First-principles data

silicon (100)-(2×1) surface with one OH group and one hydrogen atom per dimer and the groups lined up on one side of the row, band of the bend of OH bonded to Si (one mode per cell) at the reacting site after the step O-H* + MoO2Cl2 → O-MoO2Cl* + HCl, in-plane cell area of 1.2 nm²; GGA-PBEsol (remark: the product may have lower forms); harmonic wavenumber: 856 cm-1
β-Si3N4(0001) with 6.0 NH2/nm² and 6.0 NH/nm², band of the scissor of NH2 bonded to Si (3 modes per cell) at the reacting site before the step N-H* + HfCp(NMe2)3 → N-Hf(C5H5)(NMe2)2* + HNMe2, in-plane cell area of 1.5 nm²; r2SCAN+rVV10 (remark: such values missed their lab check in r2SCAN+rVV10); harmonic wavenumber (intensity-weighted mean): 1529 cm-1; harmonic wavenumber with D in place of H: 1145 cm-1